crystal & space group & system & functional & remark & result \\
\hline
Al$_2$Sr$_3$As$_4$ & C2/c & arsenic interstitial (As$_{i}$) & r²SCAN+rVV10 with HSE06 band edges & - & number of unpaired electrons in the +1 charge state 0.00; number of unpaired electrons in the 0 charge state 1; number of unpaired electrons in the -1 charge state 0.00 \\
zinc-blende ZnTe & - & tellurium interstitial (Te$_{i}$) & r²SCAN+rVV10 with HSE06 band edges & - & number of unpaired electrons in the +1 charge state 1; number of unpaired electrons in the 0 charge state 0.00 \\
InAl2As3 & Cc & In vacancy & r²SCAN+rVV10 with HSE06 band edges & further charges may be stable & number of unpaired electrons in the +1 charge state 0.00; number of unpaired electrons in the -2 charge state 1; number of unpaired electrons in the -3 charge state 0.00 \\
olivine-type magnesium thioaluminate & - & magnesium monovacancy (V$_{Mg}$) & r²SCAN with HSE06 band edges & further charges may be stable & number of unpaired electrons in the +4 charge state 0.00; number of unpaired electrons in the +2 charge state 0.00; number of unpaired electrons in the 0 charge state 0.00; number of unpaired electrons in the -1 charge state 1; number of unpaired electrons in the -2 charge state 0.00 \\
monoclinic zirconia & P2$_1$/c & ruthenium-on-zirconium substitution (Ru$_{Zr}$) & r²SCAN with HSE06 band edges & further charges may be stable & number of unpaired electrons in the -4 charge state 0.00 \\
BaCuSeF & P4/nmm & F vacancy & r²SCAN with HSE06 band edges & - & number of unpaired electrons in the +1 charge state 0.00; number of unpaired electrons in the 0 charge state 1 \\
tetragonal lead titanate & P4mm & tungsten interstitial defect (W$_{i}$) & r²SCAN with HSE06 band edges & further charges may be stable & number of unpaired electrons in the +6 charge state 0.00; number of unpaired electrons in the +5 charge state 1; number of unpaired electrons in the +3 charge state 1; number of unpaired electrons in the 0 charge state 2 \\
C$_{12}$H$_{10}$CdN$_2$O$_8$ & P2/c & cadmium monovacancy (V$_{Cd}$) & r²SCAN+rVV10 with HSE06 band edges & further charges may be stable & number of unpaired electrons in the -1 charge state 1; number of unpaired electrons in the -2 charge state 0.00 \\
BaSiP$_2$O$_8$ & C2/m & potassium-on-barium substitution (K$_{Ba}$) & r²SCAN with HSE06 band edges & further charges may be stable & number of unpaired electrons in the 0 charge state 1; number of unpaired electrons in the -1 charge state 0.00 \\
Mg$_2$K$_2$AsP & P4mm & oxygen-on-phosphorus substitution (O$_{P}$) & r²SCAN+rVV10 with HSE06 band edges & - & number of unpaired electrons in the +1 charge state 0.00; number of unpaired electrons in the 0 charge state 1 \\
CdHg$_3$S$_4$ & Pmn2$_1$ & nitrogen-on-sulfur substitution (N$_{S}$), site 2a at 0 0.83 0.13 & r²SCAN+rVV10 with HSE06 band edges & - & number of unpaired electrons in the +3 charge state 2; number of unpaired electrons in the -1 charge state 0.00 \\
Zn2Sn2As3P & C2 & Fe on Sn's site & r²SCAN+rVV10 with HSE06 band edges & - & number of unpaired electrons in the 0 charge state 4; number of unpaired electrons in the -1 charge state 5 \\
I-copper tungsten sulfide & - & magnesium-on-copper substitution (Mg$_{Cu}$) & r²SCAN+rVV10 with HSE06 band edges & - & number of unpaired electrons in the +1 charge state 0.00; number of unpaired electrons in the 0 charge state 1 \\
chalcopyrite CuBSe$_2$ & - & bromine-on-selenium substitution (Br$_{Se}$) & r²SCAN with HSE06 band edges & - & number of unpaired electrons in the +1 charge state 0.00; number of unpaired electrons in the 0 charge state 1; number of unpaired electrons in the -1 charge state 0.00 \\
tetragonal garnet calcium metagermanate & - & lithium-on-calcium substitution (Li$_{Ca}$), site 8c at 0 0 0 & r²SCAN with HSE06 band edges & - & number of unpaired electrons in the +3 charge state 0.00; number of unpaired electrons in the +2 charge state 1; number of unpaired electrons in the +1 charge state 0.00; number of unpaired electrons in the 0 charge state 1; number of unpaired electrons in the -1 charge state 0.00 \\
alpha-neodymium metaborate & - & oxygen interstitial (O$_{i}$) & r²SCAN with HSE06 band edges & further charges may be stable & number of unpaired electrons in the 0 charge state 0.00; number of unpaired electrons in the -1 charge state 1; number of unpaired electrons in the -2 charge state 0.00 \\